{"formula": "pristine TiN(100)", "case": "Si atom (in SiH3; bonded to 3 H, and to 2 Ti of the surface) of the adsorbed product of the step SiH4 → SiH3* + H*, coverage 0.86 × 10¹⁴ cm⁻²", "xc": "RPBE ΔSCF on r²SCAN+rVV10 geometries", "remark": "not checked against measurements; the program warned about the relaxation's electronic state; the product may have lower forms", "E_B(Si 2p3/2) + Φ(adsorbate-free surface) − E_B(Si 2p3/2 of Si bonded to 4 H in gas-phase SiH4) [eV]": -4.78}